Relaxed structures from a DFT study of these cases:
- Mo(CO)6 adsorbed on Ge(100)-(2×1), with one H on each dimer atom
- the reaction Mo(CO)6 → Mo(CO)5* + CO on Ge(100)-(2×1), with one H on each dimer atom

They can include metastable forms and reference structures, such as a clean host or a free molecule. Learned potentials proposed many of the starting structures, and made any amorphous part.

A slab (C6Ge56H24MoO6), relaxed in r2SCAN+rVV10 with the first 32 atoms held:
93
Lattice="11.3135 0 0 0 11.3135 0 0 0 32.5" pbc="T T F"
H 3.677 0.848 6.007
H 9.331 0.846 6
H 4.808 1.98 6.007
H 10.467 1.982 6
H 0.846 3.674 6
H 6.505 3.677 6.007
H 1.982 4.811 6
H 7.637 4.808 6.007
H 3.674 6.503 6
H 9.334 6.505 6.007
H 4.811 7.639 6
H 10.465 7.637 6.007
H 0.848 9.334 6.007
H 6.503 9.331 6
H 1.98 10.465 6.007
H 7.639 10.467 6
Ge 2.828 0 6.937
Ge 8.485 0 6.937
Ge 0 2.828 6.937
Ge 5.657 2.828 6.937
Ge 2.828 5.657 6.937
Ge 8.485 5.657 6.937
Ge 0 8.485 6.937
Ge 5.657 8.485 6.937
Ge 1.414 1.414 8.352
Ge 7.071 1.414 8.352
Ge 4.243 4.243 8.352
Ge 9.899 4.243 8.352
Ge 1.414 7.071 8.352
Ge 7.071 7.071 8.352
Ge 4.243 9.899 8.352
Ge 9.899 9.899 8.352
Ge 11.292 0.023 9.758
Ge 8.508 2.807 9.759
Ge 2.805 2.85 9.757
Ge 0.021 5.634 9.759
Ge 5.635 5.679 9.758
Ge 2.851 8.462 9.757
Ge 8.463 8.507 9.758
Ge 5.68 11.291 9.757
Ge 4.242 1.413 11.08
Ge 7.071 4.244 11.084
Ge 9.898 7.07 11.084
Ge 1.416 9.9 11.081
Ge 9.903 1.417 11.255
Ge 1.411 4.239 11.255
Ge 4.243 7.07 11.254
Ge 7.072 9.899 11.254
Ge 5.654 2.828 12.44
Ge 8.483 5.658 12.449
Ge 0 8.487 12.441
Ge 2.831 11.311 12.443
Ge 8.488 0.002 12.71
Ge 0.001 2.827 12.725
Ge 2.826 5.653 12.71
Ge 5.657 8.484 12.714
Ge 1.504 1.325 14.005
Ge 6.986 1.495 13.994
Ge 4.323 4.158 13.999
Ge 9.814 4.328 14.01
Ge 7.151 6.99 14.007
Ge 1.333 7.155 13.995
Ge 9.984 9.818 14
Ge 4.162 9.98 14.001
Ge 5.132 0.527 15.259
Ge 3.368 2.291 15.262
Ge 7.937 3.363 15.253
Ge 6.177 5.13 15.263
Ge 10.779 6.203 15.254
Ge 9.012 7.964 15.264
Ge 2.301 9.009 15.26
Ge 0.537 10.774 15.261
O 0.042 2.783 16.579
H 5.515 0.153 16.701
H 3.006 2.668 16.71
H 8.295 2.971 16.7
H 5.791 5.498 16.704
H 11.17 5.845 16.701
H 8.643 8.35 16.705
H 2.676 8.627 16.702
H 0.161 11.135 16.71
C 11.063 3.062 17.649
O 8.448 5.691 18.352
C 9.19 4.939 18.785
O 8.272 1.313 19.474
C 9.072 2.125 19.51
Mo 10.527 3.578 19.549
C 0.682 5.018 19.546
O 1.503 5.81 19.528
C 0.553 2.21 20.296
O 1.295 1.446 20.706
C 9.984 4.101 21.466
O 9.686 4.389 22.529

A slab (C6Ge56H24MoO6), relaxed in r2SCAN+rVV10 with the first 32 atoms held:
93
Lattice="11.3135 0 0 0 11.3135 0 0 0 32.5" pbc="T T F"
H 3.677 0.848 6.007
H 9.331 0.846 6
H 4.808 1.98 6.007
H 10.467 1.982 6
H 0.846 3.674 6
H 6.505 3.677 6.007
H 1.982 4.811 6
H 7.637 4.808 6.007
H 3.674 6.503 6
H 9.334 6.505 6.007
H 4.811 7.639 6
H 10.465 7.637 6.007
H 0.848 9.334 6.007
H 6.503 9.331 6
H 1.98 10.465 6.007
H 7.639 10.467 6
Ge 2.828 0 6.937
Ge 8.485 0 6.937
Ge 0 2.828 6.937
Ge 5.657 2.828 6.937
Ge 2.828 5.657 6.937
Ge 8.485 5.657 6.937
Ge 0 8.485 6.937
Ge 5.657 8.485 6.937
Ge 1.414 1.414 8.352
Ge 7.071 1.414 8.352
Ge 4.243 4.243 8.352
Ge 9.899 4.243 8.352
Ge 1.414 7.071 8.352
Ge 7.071 7.071 8.352
Ge 4.243 9.899 8.352
Ge 9.899 9.899 8.352
Ge 11.291 0.022 9.758
Ge 8.508 2.805 9.757
Ge 2.806 2.852 9.757
Ge 0.023 5.636 9.759
Ge 5.633 5.679 9.758
Ge 2.849 8.462 9.758
Ge 8.463 8.507 9.758
Ge 5.68 11.291 9.757
Ge 4.244 1.415 11.08
Ge 7.07 4.241 11.08
Ge 9.9 7.072 11.084
Ge 1.413 9.898 11.084
Ge 9.9 1.414 11.254
Ge 1.417 4.246 11.255
Ge 4.238 7.068 11.255
Ge 7.071 9.899 11.254
Ge 2.829 0.003 12.439
Ge 5.658 2.827 12.444
Ge 8.482 5.656 12.439
Ge 11.312 8.487 12.45
Ge 8.486 -0.001 12.714
Ge 0.003 2.83 12.709
Ge 2.829 5.655 12.725
Ge 5.655 8.482 12.709
Ge 1.499 1.333 13.997
Ge 6.99 1.495 14.001
Ge 4.331 4.154 14.006
Ge 9.815 4.323 13.993
Ge 7.151 6.986 13.997
Ge 1.328 7.157 14.011
Ge 9.979 9.819 14.007
Ge 4.162 9.984 13.993
Ge 5.129 0.525 15.259
Ge 3.365 2.289 15.261
Ge 7.959 3.357 15.259
Ge 6.196 5.12 15.261
Ge 10.764 6.192 15.253
Ge 9.003 7.958 15.261
Ge 2.294 9.034 15.252
Ge 0.527 10.794 15.262
O 2.874 5.609 16.618
H 5.504 0.141 16.701
H 2.986 2.649 16.708
H 8.343 2.982 16.701
H 5.835 5.499 16.708
H 11.122 5.799 16.698
H 8.612 8.325 16.701
H 2.687 8.677 16.698
H 0.161 11.182 16.703
C 2.565 5.927 17.672
O 11.23 8.556 18.254
C 0.659 7.824 18.721
O 11.046 4.244 19.501
C 0.542 5.048 19.527
Mo 1.996 6.501 19.547
C 3.447 7.96 19.526
O 4.252 8.768 19.499
C 3.337 5.167 20.353
O 4.084 4.422 20.789
C 1.404 7.079 21.435
O 1.072 7.396 22.479

A slab (C6Ge56H24MoO6), relaxed in r2SCAN+rVV10 with the first 32 atoms held:
93
Lattice="11.3135 0 0 0 11.3135 0 0 0 32.5" pbc="T T F"
H 3.677 0.848 6.007
H 9.331 0.846 6
H 4.808 1.98 6.007
H 10.467 1.982 6
H 0.846 3.674 6
H 6.505 3.677 6.007
H 1.982 4.811 6
H 7.637 4.808 6.007
H 3.674 6.503 6
H 9.334 6.505 6.007
H 4.811 7.639 6
H 10.465 7.637 6.007
H 0.848 9.334 6.007
H 6.503 9.331 6
H 1.98 10.465 6.007
H 7.639 10.467 6
Ge 2.828 0 6.937
Ge 8.485 0 6.937
Ge 0 2.828 6.937
Ge 5.657 2.828 6.937
Ge 2.828 5.657 6.937
Ge 8.485 5.657 6.937
Ge 0 8.485 6.937
Ge 5.657 8.485 6.937
Ge 1.414 1.414 8.352
Ge 7.071 1.414 8.352
Ge 4.243 4.243 8.352
Ge 9.899 4.243 8.352
Ge 1.414 7.071 8.352
Ge 7.071 7.071 8.352
Ge 4.243 9.899 8.352
Ge 9.899 9.899 8.352
Ge 11.291 0.022 9.758
Ge 8.507 2.806 9.758
Ge 2.806 2.851 9.757
Ge 0.022 5.634 9.757
Ge 5.635 5.679 9.759
Ge 2.85 8.463 9.758
Ge 8.463 8.508 9.758
Ge 5.679 11.291 9.757
Ge 4.242 1.414 11.081
Ge 7.071 4.242 11.084
Ge 9.899 7.071 11.081
Ge 1.414 9.9 11.084
Ge 9.898 1.413 11.255
Ge 1.414 4.242 11.253
Ge 4.243 7.072 11.254
Ge 7.071 9.9 11.254
Ge 2.829 0.002 12.444
Ge 5.656 2.827 12.444
Ge 8.487 5.657 12.444
Ge 11.312 8.485 12.443
Ge 8.484 -0.001 12.717
Ge -0.001 2.827 12.712
Ge 2.828 5.656 12.711
Ge 5.658 8.487 12.713
Ge 1.498 1.336 14.001
Ge 6.983 1.493 14.004
Ge 4.323 4.16 13.999
Ge 9.821 4.326 14.001
Ge 7.155 6.99 14.001
Ge 1.332 7.152 13.998
Ge 9.978 9.812 14.003
Ge 4.161 9.984 14.001
Ge 7.947 3.367 15.243
Ge 0.539 10.775 15.243
Ge 5.118 0.536 15.263
Ge 3.358 2.3 15.262
Ge 6.183 5.129 15.257
Ge 10.785 6.188 15.261
Ge 9.02 7.946 15.262
Ge 2.301 9.012 15.257
H 5.474 0.163 16.712
H 2.994 2.676 16.708
H 8.325 2.993 16.686
H 5.814 5.498 16.704
H 11.162 5.826 16.706
H 8.647 8.301 16.711
H 2.67 8.642 16.704
H 0.165 11.153 16.686
O 8.35 11.164 16.852
O 0.099 2.94 17.284
C 8.827 0.333 17.772
C 10.816 2.341 18.053
Mo 9.716 1.231 19.386
C 8.248 2.672 19.423
C 11.174 11.095 19.422
O 7.432 3.468 19.469
O 0.666 10.287 19.467
C 8.589 0.08 20.664
C 10.638 2.164 20.97
O 7.962 10.744 21.363
O 11.155 2.687 21.842

A slab (C6Ge56H24MoO6), relaxed in r2SCAN+rVV10 with the first 32 atoms held:
93
Lattice="11.3135 0 0 0 11.3135 0 0 0 32.5" pbc="T T F"
H 3.677 0.848 6.007
H 9.331 0.846 6
H 4.808 1.98 6.007
H 10.467 1.982 6
H 0.846 3.674 6
H 6.505 3.677 6.007
H 1.982 4.811 6
H 7.637 4.808 6.007
H 3.674 6.503 6
H 9.334 6.505 6.007
H 4.811 7.639 6
H 10.465 7.637 6.007
H 0.848 9.334 6.007
H 6.503 9.331 6
H 1.98 10.465 6.007
H 7.639 10.467 6
Ge 2.828 0 6.937
Ge 8.485 0 6.937
Ge 0 2.828 6.937
Ge 5.657 2.828 6.937
Ge 2.828 5.657 6.937
Ge 8.485 5.657 6.937
Ge 0 8.485 6.937
Ge 5.657 8.485 6.937
Ge 1.414 1.414 8.352
Ge 7.071 1.414 8.352
Ge 4.243 4.243 8.352
Ge 9.899 4.243 8.352
Ge 1.414 7.071 8.352
Ge 7.071 7.071 8.352
Ge 4.243 9.899 8.352
Ge 9.899 9.899 8.352
Ge 11.29 0.022 9.757
Ge 8.507 2.806 9.757
Ge 2.806 2.852 9.758
Ge 0.023 5.635 9.758
Ge 5.635 5.679 9.759
Ge 2.852 8.463 9.757
Ge 8.462 8.507 9.759
Ge 5.678 11.291 9.758
Ge 4.243 1.416 11.083
Ge 7.071 4.24 11.083
Ge 9.899 7.07 11.083
Ge 1.416 9.901 11.079
Ge 9.899 1.415 11.253
Ge 1.416 4.244 11.255
Ge 4.245 7.073 11.255
Ge 7.067 9.896 11.255
Ge 2.826 0.004 12.442
Ge 5.658 2.828 12.447
Ge 8.487 5.652 12.444
Ge 0.003 8.486 12.439
Ge 8.481 -0.001 12.709
Ge 0.001 2.829 12.712
Ge 2.832 5.659 12.715
Ge 5.654 8.485 12.722
Ge 1.495 1.334 14
Ge 6.989 1.494 14.005
Ge 4.328 4.161 14.006
Ge 9.819 4.322 14.003
Ge 7.155 6.981 14.002
Ge 1.333 7.157 14
Ge 9.983 9.821 13.99
Ge 4.151 9.987 14.003
Ge 9.03 7.949 15.239
Ge 5.121 0.534 15.262
Ge 3.357 2.3 15.263
Ge 7.962 3.35 15.266
Ge 6.199 5.114 15.266
Ge 10.789 6.184 15.258
Ge 2.284 9.026 15.261
Ge 0.522 10.789 15.258
O 5.521 8.421 16.526
H 5.498 0.162 16.71
H 2.98 2.677 16.706
H 8.338 2.972 16.708
H 5.825 5.475 16.716
H 11.164 5.817 16.704
H 8.66 8.337 16.681
H 2.641 8.654 16.71
H 0.14 11.165 16.699
C 5.902 8.43 17.604
O 8.538 6.013 18.682
O 8.794 10.595 18.676
C 7.861 6.878 18.994
C 8.023 9.811 18.982
Mo 6.605 8.421 19.518
C 5.162 7.05 20.03
C 5.317 9.953 19.989
O 4.598 10.804 20.231
O 4.356 6.29 20.303
C 7.344 8.396 21.442
O 7.757 8.38 22.505

A slab (C6Ge56H24MoO6), relaxed in r2SCAN+rVV10 with the first 32 atoms held:
93
Lattice="11.3135 0 0 0 11.3135 0 0 0 32.5" pbc="T T F"
H 3.677 0.848 6.007
H 9.331 0.846 6
H 4.808 1.98 6.007
H 10.467 1.982 6
H 0.846 3.674 6
H 6.505 3.677 6.007
H 1.982 4.811 6
H 7.637 4.808 6.007
H 3.674 6.503 6
H 9.334 6.505 6.007
H 4.811 7.639 6
H 10.465 7.637 6.007
H 0.848 9.334 6.007
H 6.503 9.331 6
H 1.98 10.465 6.007
H 7.639 10.467 6
Ge 2.828 0 6.937
Ge 8.485 0 6.937
Ge 0 2.828 6.937
Ge 5.657 2.828 6.937
Ge 2.828 5.657 6.937
Ge 8.485 5.657 6.937
Ge 0 8.485 6.937
Ge 5.657 8.485 6.937
Ge 1.414 1.414 8.352
Ge 7.071 1.414 8.352
Ge 4.243 4.243 8.352
Ge 9.899 4.243 8.352
Ge 1.414 7.071 8.352
Ge 7.071 7.071 8.352
Ge 4.243 9.899 8.352
Ge 9.899 9.899 8.352
Ge 11.291 0.023 9.757
Ge 8.508 2.806 9.757
Ge 2.807 2.851 9.758
Ge 0.022 5.635 9.758
Ge 5.635 5.679 9.758
Ge 2.85 8.463 9.758
Ge 8.462 8.507 9.758
Ge 5.679 11.29 9.758
Ge 4.243 1.414 11.082
Ge 7.072 4.242 11.082
Ge 9.899 7.071 11.082
Ge 1.414 9.9 11.082
Ge 9.9 1.415 11.254
Ge 1.417 4.245 11.254
Ge 4.24 7.068 11.255
Ge 7.07 9.899 11.254
Ge 2.828 0 12.443
Ge 5.659 2.826 12.442
Ge 8.485 5.657 12.444
Ge 11.312 8.487 12.443
Ge 8.485 0 12.713
Ge 0.003 2.831 12.712
Ge 2.828 5.657 12.72
Ge 5.655 8.483 12.712
Ge 1.498 1.333 14.001
Ge 6.99 1.495 14.001
Ge 4.33 4.155 14.001
Ge 9.818 4.326 14.002
Ge 7.153 6.988 14.001
Ge 1.327 7.158 14.001
Ge 9.981 9.818 14.001
Ge 4.16 9.981 14.001
Ge 5.129 0.526 15.26
Ge 3.366 2.291 15.258
Ge 7.959 3.356 15.26
Ge 6.195 5.119 15.257
Ge 10.776 6.195 15.258
Ge 9.012 7.957 15.261
Ge 2.291 9.023 15.257
Ge 0.528 10.787 15.26
O 2.822 5.66 16.542
H 5.504 0.149 16.704
H 2.99 2.659 16.704
H 8.335 2.981 16.704
H 5.826 5.493 16.704
H 11.144 5.82 16.705
H 8.635 8.333 16.704
H 2.668 8.654 16.702
H 0.153 11.163 16.704
C 2.833 5.676 17.686
C 2.929 3.644 19.75
C 0.794 5.62 19.745
Mo 2.848 5.699 19.729
C 4.904 5.789 19.718
O 6.043 5.843 19.719
C 2.758 7.753 19.718
O 2.702 8.893 19.72
O 2.968 2.504 19.767
O 10.968 5.58 19.758
C 2.859 5.717 21.787
O 2.863 5.728 22.928

A slab (C5Ge56H24MoO5), relaxed in r2SCAN+rVV10 with the first 32 atoms held:
91
Lattice="11.3135 0 0 0 11.3135 0 0 0 32.5" pbc="T T F"
H 3.677 0.848 6.007
H 9.331 0.846 6
H 4.808 1.98 6.007
H 10.467 1.982 6
H 0.846 3.674 6
H 6.505 3.677 6.007
H 1.982 4.811 6
H 7.637 4.808 6.007
H 3.674 6.503 6
H 9.334 6.505 6.007
H 4.811 7.639 6
H 10.465 7.637 6.007
H 0.848 9.334 6.007
H 6.503 9.331 6
H 1.98 10.465 6.007
H 7.639 10.467 6
Ge 2.828 0 6.937
Ge 8.485 0 6.937
Ge 0 2.828 6.937
Ge 5.657 2.828 6.937
Ge 2.828 5.657 6.937
Ge 8.485 5.657 6.937
Ge 0 8.485 6.937
Ge 5.657 8.485 6.937
Ge 1.414 1.414 8.352
Ge 7.071 1.414 8.352
Ge 4.243 4.243 8.352
Ge 9.899 4.243 8.352
Ge 1.414 7.071 8.352
Ge 7.071 7.071 8.352
Ge 4.243 9.899 8.352
Ge 9.899 9.899 8.352
Ge 11.293 0.023 9.758
Ge 8.511 2.804 9.759
Ge 2.802 2.851 9.757
Ge 0.02 5.635 9.758
Ge 5.636 5.68 9.757
Ge 2.849 8.464 9.758
Ge 8.464 8.504 9.761
Ge 5.68 11.292 9.755
Ge 4.238 1.411 11.076
Ge 7.072 4.24 11.079
Ge 9.901 7.066 11.093
Ge 1.413 9.9 11.084
Ge 9.905 1.415 11.259
Ge 1.405 4.241 11.254
Ge 4.243 7.072 11.251
Ge 7.075 9.905 11.25
Ge 2.83 0 12.444
Ge 5.649 2.83 12.43
Ge 11.308 8.493 12.449
Ge 8.478 5.648 12.455
Ge 8.494 -0.001 12.715
Ge 0.006 2.82 12.732
Ge 2.82 5.658 12.703
Ge 5.658 8.495 12.702
Ge 1.512 1.328 14.015
Ge 6.985 1.498 13.98
Ge 4.312 4.159 13.984
Ge 9.836 4.341 14.027
Ge 7.157 7.011 13.99
Ge 1.337 7.161 13.993
Ge 9.983 9.82 14.021
Ge 4.167 9.984 13.998
Ge 6.162 5.159 15.219
Ge 5.137 0.534 15.251
Ge 3.379 2.296 15.265
Ge 7.915 3.372 15.267
Ge 10.791 6.216 15.268
Ge 9.013 7.956 15.271
Ge 2.31 9.012 15.259
Ge 0.547 10.777 15.27
H 5.519 0.164 16.695
H 3.043 2.673 16.714
O 0.265 2.947 16.67
H 5.804 5.497 16.678
H 11.181 5.856 16.709
H 8.627 8.285 16.715
H 2.689 8.627 16.699
H 0.191 11.149 16.718
H 7.324 2.938 16.804
C 10.524 2.86 17.113
O 8.507 10.963 17.098
C 8.596 0.737 17.446
Mo 8.694 2.699 17.986
C 8.691 4.715 18.361
O 8.67 5.843 18.548
C 6.922 2.503 19.019
O 5.951 2.384 19.605
C 9.639 2.279 19.707
O 10.151 2.026 20.7

A slab (C5Ge56H24MoO5), relaxed in r2SCAN+rVV10 with the first 32 atoms held:
91
Lattice="11.3135 0 0 0 11.3135 0 0 0 32.5" pbc="T T F"
H 3.677 0.848 6.007
H 9.331 0.846 6
H 4.808 1.98 6.007
H 10.467 1.982 6
H 0.846 3.674 6
H 6.505 3.677 6.007
H 1.982 4.811 6
H 7.637 4.808 6.007
H 3.674 6.503 6
H 9.334 6.505 6.007
H 4.811 7.639 6
H 10.465 7.637 6.007
H 0.848 9.334 6.007
H 6.503 9.331 6
H 1.98 10.465 6.007
H 7.639 10.467 6
Ge 2.828 0 6.937
Ge 8.485 0 6.937
Ge 0 2.828 6.937
Ge 5.657 2.828 6.937
Ge 2.828 5.657 6.937
Ge 8.485 5.657 6.937
Ge 0 8.485 6.937
Ge 5.657 8.485 6.937
Ge 1.414 1.414 8.352
Ge 7.071 1.414 8.352
Ge 4.243 4.243 8.352
Ge 9.899 4.243 8.352
Ge 1.414 7.071 8.352
Ge 7.071 7.071 8.352
Ge 4.243 9.899 8.352
Ge 9.899 9.899 8.352
Ge 11.292 0.021 9.757
Ge 8.508 2.806 9.758
Ge 2.806 2.851 9.756
Ge 0.022 5.635 9.76
Ge 5.634 5.68 9.757
Ge 2.851 8.462 9.759
Ge 8.463 8.507 9.757
Ge 5.679 11.291 9.76
Ge 4.237 1.413 11.081
Ge 7.07 4.244 11.079
Ge 9.9 7.074 11.084
Ge 1.415 9.899 11.082
Ge 9.901 1.414 11.252
Ge 1.418 4.243 11.255
Ge 4.244 7.069 11.256
Ge 7.07 9.894 11.255
Ge 2.826 -0.001 12.446
Ge 5.65 2.834 12.436
Ge 8.481 5.66 12.442
Ge 0.001 8.488 12.445
Ge 0.005 2.826 12.711
Ge 2.831 5.658 12.72
Ge 5.655 8.481 12.72
Ge 8.488 11.309 12.708
Ge 1.499 1.332 14.006
Ge 6.979 1.493 13.976
Ge 4.323 4.149 14.011
Ge 9.823 4.332 13.986
Ge 7.163 6.988 14.014
Ge 1.331 7.157 14.004
Ge 9.981 9.816 14.005
Ge 4.158 9.981 14.004
Ge 5.128 0.53 15.259
Ge 3.358 2.289 15.274
Ge 7.97 3.341 15.253
Ge 6.177 5.132 15.278
Ge 10.783 6.19 15.262
Ge 9.022 7.959 15.274
Ge 2.294 9.02 15.267
Ge 0.527 10.786 15.266
H 8.866 2.373 16.308
H 5.524 0.142 16.693
H 2.973 2.666 16.707
H 5.812 5.496 16.726
H 11.174 5.8 16.697
H 8.644 8.352 16.705
H 2.672 8.64 16.708
H 0.148 11.165 16.708
O 0.391 2.915 17.925
C 8.489 0.753 18.027
C 10.563 2.866 17.967
O 8.467 10.924 18.021
Mo 8.516 2.806 18.053
C 8.497 4.848 18.142
C 6.473 2.815 18.172
O 8.473 5.988 18.243
O 5.334 2.841 18.282
C 8.641 2.739 20.052
O 8.746 2.677 21.191
